Simulation summary

Calculations on trigonal Al2WO6 (P-31m, trigonal) with r2SCAN yield a bulk modulus B of 270 GPa.
With HSE06, we obtain for Li5GaGe2O8 (Cc) a total magnetic moment per atom of 0.00 μB/atom.